Simulation summary

r2SCAN run on SrSbO2Te [Cmcm] finished: mean electron mass = 0.35 electron masses
r2SCAN+rVV10 run on UCsOBr₄ [C2/m, #12] finished: mean electron mass = 15.00 electron masses
r2SCAN+rVV10 run on Ag2SnTe2S [Cmc21] finished: mean electron mass = 0.09 electron masses
r2SCAN run on VCuS₃ [Pnma, #62] finished: mean electron mass = 1.80 electron masses
r2SCAN run on potassium tetrafluoroaurate(III) (KAuF₄) [I4/mcm, #140] finished: mean electron mass = 4.70 electron masses
r2SCAN+rVV10 run on MgCu₂GeTe₄ [I4̄2m, #121] finished: mean electron mass = 0.33 electron masses
r2SCAN+rVV10 run on AuRbI₂Br₂ [P2₁/c, #14] finished: mean electron mass = 2.60 electron masses
r2SCAN run on Zr₃La₄O₁₂ [P1̄, #2] finished: mean electron mass = 1.80 electron masses
r2SCAN run on Nb9O21(AsO4) [C2] finished: mean electron mass = 1.30 electron masses
r2SCAN run on AcPbO₂F [P2₁/m, #11] finished: mean electron mass = 0.82 electron masses
r2SCAN+rVV10 run on CsRbS [P4/nmm] finished: mean electron mass = 0.37 electron masses
r2SCAN run on BeMgS₂ [P4̄m2, #115] finished: mean electron mass = 0.47 electron masses